derived from a calculation of effective masses (r2SCAN on HSE06+D3's structure, without spin-orbit coupling) predicts that ZrSe2 (space group P-3m1) has a mean electron mass within the layers in r2SCAN of 0.38 mₑ.
derived from a calculation of effective masses (r2SCAN on HSE06+D3's structure, without spin-orbit coupling) predicts that 3R-molybdenum disulphide has a mean electron mass within the layers in r2SCAN of 0.69 mₑ.
r²SCAN predicts that tetragonal antimony oxybromide (space group #129) has a mean electron mass within the layers in r2SCAN of 0.26 mₑ.
r²SCAN gives PbSnI4 (space group Pmc21) a mean electron mass within the layers in r2SCAN of 0.28 mₑ.
derived from a calculation of effective masses (r2SCAN on HSE06+D3's structure, without spin-orbit coupling) predicts that orthorhombic Ga3SbSe2Br2 (space group #44) has a mean electron mass within the layers in r2SCAN of 0.24 mₑ.
r²SCAN predicts that orthorhombic indium oxychloride (space group #59) has a mean electron mass within the layers in r2SCAN of 0.32 mₑ.